An In atom (bonded to 4 O; 2.18 Å from the defect) at an O vacancy (charge 0; the missing O was bonded to 1 In, 1 Ga and 1 Zn; nearest metals Ga at 1.4 Å, Zn at 1.8 Å, In at 2.2 Å, Zn at 3.0 Å and In at 3.5 Å) in a-InGaZnO4 (low density, 5.24 g/cc) was studied in r2SCAN (remark: not checked against measurements; a learned potential made the glass; with the core hole its sign may differ), where its In 1s BE shift (initial state only) vs. mean In BE of the defect-free film equals 0.21 eV and its initial-state In 1s core-level shift (CLS) from the same atom's binding energy in the pristine structure equals 0.13 eV.